- Na5H(OH)4 in C2: r2SCAN meta-GGA hydrostatic piezoelectric coefficient d_h 0.2 pC/N, minimum principal converse piezoelectric coefficient d with the field along the polar axis -11.7 pC/N, largest shear piezoelectric strain constant 27.7 pC/N, largest squared coupling factor of the thickness-shear mode 8.7 %
- rhombohedral CaInF3 in R3m: r2SCAN meta-GGA hydrostatic piezoelectric coefficient d_h 27.3 pC/N, minimum principal converse piezoelectric coefficient d with the field along the polar axis -14.3 pC/N, largest shear piezoelectric strain constant 61.1 pC/N, largest squared coupling factor of the thickness-shear mode 31.5 %
- orthorhombic Na3Sm2(BO3)3 in Ama2: r2SCAN meta-GGA hydrostatic piezoelectric coefficient d_h 2.0 pC/N, minimum principal converse piezoelectric coefficient d with the field along the polar axis -2.0 pC/N, largest shear piezoelectric strain constant 32.6 pC/N, largest squared coupling factor of the thickness-shear mode 17.4 %
- monoclinic TiPN3 in Cc: r2SCAN meta-GGA hydrostatic piezoelectric coefficient d_h 3.4 pC/N, largest shear piezoelectric strain constant 11.2 pC/N, largest squared coupling factor of the thickness-shear mode 4.8 %
- tetragonal LiMgPS4 in I-4: r2SCAN meta-GGA hydrostatic piezoelectric coefficient d_h 0.0 pC/N, largest shear piezoelectric strain constant 28.8 pC/N, largest squared coupling factor of the thickness-shear mode 4.8 %
- monoclinic Ga2O3 in Cc: r2SCAN meta-GGA hydrostatic piezoelectric coefficient d_h 21.1 pC/N, largest shear piezoelectric strain constant 50.8 pC/N, largest squared coupling factor of the thickness-shear mode 30.5 %
- monoclinic TbBiNb2O8 in C2: r2SCAN meta-GGA hydrostatic piezoelectric coefficient d_h 3.6 pC/N, minimum principal converse piezoelectric coefficient d with the field along the polar axis -8.3 pC/N, largest shear piezoelectric strain constant 18.1 pC/N, largest squared coupling factor of the thickness-shear mode 2.2 %
- orthorhombic SrZn2O3 in Cmc21: r2SCAN meta-GGA hydrostatic piezoelectric coefficient d_h 0.7 pC/N, minimum principal converse piezoelectric coefficient d with the field along the polar axis -12.1 pC/N, largest shear piezoelectric strain constant 24.3 pC/N, largest squared coupling factor of the thickness-shear mode 18.4 %
- orthorhombic BaCaF4 in Cmc21: r2SCAN meta-GGA hydrostatic piezoelectric coefficient d_h 6.3 pC/N, minimum principal converse piezoelectric coefficient d with the field along the polar axis -9.5 pC/N, largest shear piezoelectric strain constant 24.1 pC/N, largest squared coupling factor of the thickness-shear mode 5.9 %
- ε-VO(PO4) in Cc: r2SCAN meta-GGA hydrostatic piezoelectric coefficient d_h 15.1 pC/N, largest shear piezoelectric strain constant 17.7 pC/N, largest squared coupling factor of the thickness-shear mode 13.6 %
- orthorhombic SrBr2 in Pmn21: r2SCAN meta-GGA hydrostatic piezoelectric coefficient d_h 6.5 pC/N, minimum principal converse piezoelectric coefficient d with the field along the polar axis -1.0 pC/N, largest shear piezoelectric strain constant 7.5 pC/N, largest squared coupling factor of the thickness-shear mode 0.7 %
- orthorhombic BeInPO4 in Pna21: r²SCAN+rVV10 hydrostatic piezoelectric coefficient d_h 5.7 pC/N, largest shear piezoelectric strain constant 8.6 pC/N, largest squared coupling factor of the thickness-shear mode 1.9 %
- cubic NaBaCoH6 in F-43m: r2SCAN meta-GGA hydrostatic piezoelectric coefficient d_h 0.0 pC/N, largest shear piezoelectric strain constant 37.5 pC/N, largest squared coupling factor of the thickness-shear mode 18.7 %
- trigonal Li5BaF7 in P31c: r2SCAN meta-GGA hydrostatic piezoelectric coefficient d_h 0.4 pC/N, minimum principal converse piezoelectric coefficient d with the field along the polar axis -7.5 pC/N, largest shear piezoelectric strain constant 25.9 pC/N, largest squared coupling factor of the thickness-shear mode 12.6 %
- langasite-type Ba3Ga3NbSi2O14: r2SCAN meta-GGA hydrostatic piezoelectric coefficient d_h 0.0 pC/N, largest shear piezoelectric strain constant 11.6 pC/N, largest squared coupling factor of the thickness-shear mode 5.0 %
- LiBO2 in Pca21: r2SCAN meta-GGA hydrostatic piezoelectric coefficient d_h 1.5 pC/N, minimum principal converse piezoelectric coefficient d with the field along the polar axis -3.0 pC/N, largest shear piezoelectric strain constant 7.4 pC/N, largest squared coupling factor of the thickness-shear mode 4.5 %
- LiNbO3-type ZnTiO3: r2SCAN meta-GGA hydrostatic piezoelectric coefficient d_h 8.8 pC/N, minimum principal converse piezoelectric coefficient d with the field along the polar axis -1.1 pC/N, largest shear piezoelectric strain constant 38.4 pC/N, largest squared coupling factor of the thickness-shear mode 18.6 %
- monoclinic Ba2NdAlO5 in P21: r2SCAN meta-GGA hydrostatic piezoelectric coefficient d_h 4.1 pC/N, minimum principal converse piezoelectric coefficient d with the field along the polar axis -6.5 pC/N, largest shear piezoelectric strain constant 21.1 pC/N, largest squared coupling factor of the thickness-shear mode 7.4 %
- orthorhombic Li2BeH4 in Pmn21: r2SCAN meta-GGA hydrostatic piezoelectric coefficient d_h 4.2 pC/N, minimum principal converse piezoelectric coefficient d with the field along the polar axis -11.4 pC/N, largest shear piezoelectric strain constant 27.4 pC/N, largest squared coupling factor of the thickness-shear mode 17.7 %
- hexagonal KLiBeH4 in P63: r2SCAN meta-GGA hydrostatic piezoelectric coefficient d_h 3.0 pC/N, minimum principal converse piezoelectric coefficient d with the field along the polar axis -0.5 pC/N, largest shear piezoelectric strain constant 3.3 pC/N, largest squared coupling factor of the thickness-shear mode 0.3 %
- monoclinic Na3Dy2(BO3)3 in C2: r2SCAN meta-GGA hydrostatic piezoelectric coefficient d_h 1.2 pC/N, minimum principal converse piezoelectric coefficient d with the field along the polar axis -0.5 pC/N, largest shear piezoelectric strain constant 10.9 pC/N, largest squared coupling factor of the thickness-shear mode 4.5 %
- trigonal RbSrBeF5 in P3m1: r2SCAN meta-GGA hydrostatic piezoelectric coefficient d_h 3.3 pC/N, minimum principal converse piezoelectric coefficient d with the field along the polar axis 1.1 pC/N, largest shear piezoelectric strain constant 13.5 pC/N, largest squared coupling factor of the thickness-shear mode 2.6 %
- trigonal CaMgAsH in P3m1: r2SCAN meta-GGA hydrostatic piezoelectric coefficient d_h 144.2 pC/N, minimum principal converse piezoelectric coefficient d with the field along the polar axis -36.2 pC/N, maximum shear-mode piezoelectric charge constant among all cuts 195.2 pC/N, largest squared coupling factor of the thickness-shear mode 57.6 %
- orthorhombic RbGeBr3 in Pna21: r²SCAN+rVV10 hydrostatic piezoelectric coefficient d_h 11.7 pC/N, largest shear piezoelectric strain constant 20.9 pC/N, largest squared coupling factor of the thickness-shear mode 3.8 %
- tetragonal KNa3Al4Si4O16 in I-4: r2SCAN meta-GGA hydrostatic piezoelectric coefficient d_h 0.0 pC/N, largest shear piezoelectric strain constant 13.8 pC/N, largest squared coupling factor of the thickness-shear mode 6.6 %
- rhombohedral Cs3Ge3SbCl12 in R3m: r²SCAN+rVV10 hydrostatic piezoelectric coefficient d_h 26.1 pC/N, largest shear piezoelectric strain constant 30.9 pC/N, largest squared coupling factor of the thickness-shear mode 10.6 %
- RbTaOCl4 in Pmn21: r²SCAN+rVV10 hydrostatic piezoelectric coefficient d_h 11.3 pC/N, minimum principal converse piezoelectric coefficient d with the field along the polar axis -10.1 pC/N, largest shear piezoelectric strain constant 31.7 pC/N, largest squared coupling factor of the thickness-shear mode 11.1 %
- orthorhombic Na2HPO4 in Pmn21: r2SCAN meta-GGA hydrostatic piezoelectric coefficient d_h 3.7 pC/N, minimum principal converse piezoelectric coefficient d with the field along the polar axis -3.6 pC/N, largest shear piezoelectric strain constant 12.9 pC/N, largest squared coupling factor of the thickness-shear mode 6.3 %
- NaY3SiS7 in P63: r²SCAN+rVV10 hydrostatic piezoelectric coefficient d_h 7.8 pC/N, minimum principal converse piezoelectric coefficient d with the field along the polar axis -16.4 pC/N, largest shear piezoelectric strain constant 44.7 pC/N, largest squared coupling factor of the thickness-shear mode 18.9 %
- rhombohedral La3O2NSe in R3m: r2SCAN meta-GGA hydrostatic piezoelectric coefficient d_h 1.8 pC/N, minimum principal converse piezoelectric coefficient d with the field along the polar axis -1.5 pC/N, largest shear piezoelectric strain constant 28.0 pC/N, largest squared coupling factor of the thickness-shear mode 7.1 %
- orthorhombic SrMgH4 in Cmc21: r2SCAN meta-GGA hydrostatic piezoelectric coefficient d_h 6.7 pC/N, minimum principal converse piezoelectric coefficient d with the field along the polar axis -9.6 pC/N, largest shear piezoelectric strain constant 21.9 pC/N, largest squared coupling factor of the thickness-shear mode 9.7 %
- orthorhombic Sr2GeO4 in Pna21: r2SCAN meta-GGA hydrostatic piezoelectric coefficient d_h 1.0 pC/N, minimum principal converse piezoelectric coefficient d with the field along the polar axis -6.2 pC/N, largest shear piezoelectric strain constant 13.4 pC/N, largest squared coupling factor of the thickness-shear mode 4.9 %